Calculations on Ag replacing Sn in rutile tin(IV) oxide (charge 0, spin 1/2, about C2h symmetry, nucleus: Sn with 6 O at 2.02 to 2.07 Å, 3.74 Å from the atom with the most spin, mean of 2 alike) with r²SCAN on HSE06 geometries (remark: the isotropic part lacks core polarization) yield an isotropic component of the tin-119 hyperfine tensor of 67.6 MHz and an axial component b of the tin-119 hyperfine tensor (A∥ = A_iso + 2b) of -4.12 MHz.